Simulation summary

C2 In1 S1 Sc4 (space group No. 187) | PBEsol (remark: without LO-TO splitting) | top optical phonon: 568 cm-1
RbCeS2 (space group R-3m), +2.4% uniaxial strain along [1-100], other dimensions held | r²SCAN (remark: without LO-TO splitting) | top optical phonon: 240 cm-1
Ca1 F6 Ge1 (space group No. 166) | vdW-DF2 (remark: without LO-TO splitting) | top optical phonon: 588 cm-1
lanthanum yttrium oxide (space group No. 148) | r²SCAN (remark: without LO-TO splitting) | top optical phonon: 554 cm-1
Mg2SnSiP4 (space group I-4) | r²SCAN (remark: without LO-TO splitting) | top optical phonon: 461 cm-1
L12 Fe3Ge, uniaxially strained by -1% along [111] | HSE06 (remark: without LO-TO splitting) | top optical phonon: 299 cm-1
Au1 Ge1 Y2 (space group No. 38) | HSE06 (remark: without LO-TO splitting) | top optical phonon: 181 cm-1
Hf1 N4 Nb2 Ta1 (space group No. 99) | PET-OMat-S (machine-learned potential) (remark: without LO-TO splitting) | top optical phonon: 578 cm-1
VPd2Ag (space group P4/mmm) | PET-OMAD-S (machine-learned potential) (remark: without LO-TO splitting) | top optical phonon: 271 cm-1
O8 P2 Sr1 V1 (space group No. 12) | PET-OMat-S (machine-learned potential) (remark: without LO-TO splitting) | top optical phonon: 1133 cm-1
Ag1 Cu2 Zn1 (space group No. 123) | LDA (remark: without LO-TO splitting) | top optical phonon: 246 cm-1
Nb1 Pt2 (space group No. 227) | HSE12 (remark: without LO-TO splitting) | top optical phonon: 308 cm-1